RbMgSb in P4/nmm, (100) surface, 12.1 Å film / DFT (r2SCAN) / γ_surf 0.45 J m-2
Pt₃SeS₅ in Cm, #8, 2D slab, 1-layer-thick film / rVV10 (remark: doubtful) / VBM depth below vacuum 6.19 eV
A15 IrCr₃ / hybrid DFT (HSE06) / DOS within ~0.4 eV of EF 0.868 states/eV per atom
GeSiC in P1, #1 / r2SCAN+rVV10+SOC / DOS within ~0.4 eV of EF 0.138 states/eV per atom
Ni₃PtFe₄ in R3m, #160, (11-20) facet, d_slab = 5.1 Å / DFT-PBEsol / DOS within ~0.2 eV of EF 1.273 states/eV per atom / spin polarization near EF -63.59 %
ZnCuNiY in R3m, #160, (11-20) facet, d_slab = 4.1 Å / DFT (LDA) (remark: doubtful: it includes the strain energy of another functional's geometry) / γ_surf 1.60 J m-2
Zn₂Rh₂Ba in I4/mmm, #139, (100) facet, d_slab = 9.0 Å / vdW-DF3-opt2 (remark: doubtful: it includes the strain energy of another functional's geometry) / γ_surf 1.15 J m-2
NbW2S3TeSe2 in Cm / HSE06+D3(BJ) / computed energy band gap 0.00 eV
La₃GdO in Cmmm, #65, Sc_Gd defect, 1 in every 6 substituted / DFT (r2SCAN) / DOS within ~0.4 eV of EF 0.888 states/eV per atom / spin polarization near EF -0.47 % / net spin magnetisation per cell 7.341 μB / max. atomic spin moment ms 8.047 μB
Ca2PdCuP2 in P-6m2 / DFT (r2SCAN) (remark: doubtful) / DOS within ~0.4 eV of EF 0.239 states/eV per atom
Ag₂SiTe₃ in Cmc2₁, #36, (010) facet, d_slab = 11.4 Å / WC / EA 4.19 eV
TiPdZn2 in F-43m / optB88-vdW (remark: doubtful: it includes the strain energy of another functional's geometry) / formation energy from the elements -0.38 eV/atom